{"compound": "AgCdInSe3", "space_group": "Cm", "system": "(010) surface, 4.3 Å film", "method": "HSE06", "average nearest-neighbor distance ⟨dNN⟩ [Å]": 2.545, "slab thickness d between the centres of the outermost atoms [Å]": 2.912, "shortest nearest-neighbor distance [Å]": 2.514}
{"compound": "(101)-oriented Nb5AlSn2 surface", "space_group": "I4/mcm, #140", "system": "thickness t = 4.6 Å", "method": "r2SCAN", "average nearest-neighbor distance ⟨dNN⟩ [Å]": 2.715, "slab thickness d between the centres of the outermost atoms [Å]": 3.463, "shortest nearest-neighbor distance [Å]": 2.607}
{"compound": "(100)-oriented HfCuSiAs surface", "space_group": "P4/nmm, #129", "system": "thickness t = 5.4 Å", "method": "r2SCAN", "average nearest-neighbor distance ⟨dNN⟩ [Å]": 2.524, "slab thickness d between the centres of the outermost atoms [Å]": 4.031, "shortest nearest-neighbor distance [Å]": 2.407}
{"compound": "Zr2TiVN4", "space_group": "R3m", "system": "(11-20) surface, 4.6 Å film", "method": "r2SCAN", "average nearest-neighbor distance ⟨dNN⟩ [Å]": 2.040, "slab thickness d between the centres of the outermost atoms [Å]": 3.157, "shortest nearest-neighbor distance [Å]": 1.877}
{"compound": "(010)-oriented IrCo2Cu2Al5 surface", "space_group": "C2/m, #12", "system": "thickness t = 8.0 Å", "method": "r2SCAN", "average nearest-neighbor distance ⟨dNN⟩ [Å]": 2.420, "slab thickness d between the centres of the outermost atoms [Å]": 6.111, "shortest nearest-neighbor distance [Å]": 2.379}
{"compound": "(11-20)-oriented La2LuScO6 surface", "space_group": "P-6m2, #187", "system": "thickness t = 7.5 Å", "method": "HSE06", "average nearest-neighbor distance ⟨dNN⟩ [Å]": 2.117, "slab thickness d between the centres of the outermost atoms [Å]": 5.755, "shortest nearest-neighbor distance [Å]": 1.950}
{"compound": "(11-20)-oriented ordered InAs0.2Sb0.8 surface", "space_group": "R-3m, #166", "system": "thickness t = 8.4 Å", "method": "PBEsol", "average nearest-neighbor distance ⟨dNN⟩ [Å]": 2.858, "slab thickness d between the centres of the outermost atoms [Å]": 6.721, "shortest nearest-neighbor distance [Å]": 2.709}
{"compound": "(100)-oriented BaAgCuSb2 surface", "space_group": "P4/nmm, #129", "system": "thickness t = 7.1 Å", "method": "r2SCAN", "average nearest-neighbor distance ⟨dNN⟩ [Å]": 2.848, "slab thickness d between the centres of the outermost atoms [Å]": 5.139, "shortest nearest-neighbor distance [Å]": 2.618}
{"compound": "(100)-oriented Ir2Zn2B surface", "space_group": "P4/mbm, #127", "system": "thickness t = 5.7 Å", "method": "r2SCAN", "average nearest-neighbor distance ⟨dNN⟩ [Å]": 2.177, "slab thickness d between the centres of the outermost atoms [Å]": 4.478, "shortest nearest-neighbor distance [Å]": 1.981}
{"compound": "(010)-oriented Sr3Pd2Sn3 surface", "space_group": "C2/m, #12", "system": "thickness t = 7.0 Å", "method": "PBEsol", "average nearest-neighbor distance ⟨dNN⟩ [Å]": 2.883, "slab thickness d between the centres of the outermost atoms [Å]": 4.805, "shortest nearest-neighbor distance [Å]": 2.615}
{"compound": "(0001)-oriented Pt3In surface", "space_group": "P6_3/mmc, #194", "system": "thickness t = 9.2 Å", "method": "r2SCAN", "average nearest-neighbor distance ⟨dNN⟩ [Å]": 2.806, "slab thickness d between the centres of the outermost atoms [Å]": 7.201, "shortest nearest-neighbor distance [Å]": 2.795}
{"compound": "(100)-oriented YPd2Au8 surface", "space_group": "C2/m, #12", "system": "thickness t = 7.2 Å", "method": "r2SCAN", "average nearest-neighbor distance ⟨dNN⟩ [Å]": 2.738, "slab thickness d between the centres of the outermost atoms [Å]": 5.939, "shortest nearest-neighbor distance [Å]": 2.656}